Computed values

crystal, case, method, remark, result
aqueous cleavage of the Si-O bond of Si(OH)3-OAs(OH)2 (a cluster model of arsenic-doped oxide) by water (helped by H3PO4), "extra explicit waters: 3, etchant: 1 M, mechanism: associative", ωB97M-V/SMD//B3LYP-D4, this method missed its lab check, gas-phase electronic contribution to the activation free energy at 25 °C -65.8 kJ mol⁻¹; contribution of implicit solvation to the free energy of activation at 25 °C 66.6 kJ mol⁻¹; zero-point energy contribution to the Gibbs free energy of activation at 25 °C 10.1 kJ mol⁻¹; thermal contribution to the activation enthalpy (excluding zero-point energy) at 25 °C -5.4 kJ mol⁻¹; entropic contribution (−TΔS‡) to the Gibbs free energy of activation at 25 °C 68.2 kJ mol⁻¹
the gas-phase abstraction TiBr4 + CH3 → TiBr3 + CH3Br, -, ωB97M-V//ωB97X-D3(BJ), this method missed its lab check on activation energies, enthalpy barrier at 298 K with respect to the free reactants on the doublet potential energy surface 30.9 kJ mol⁻¹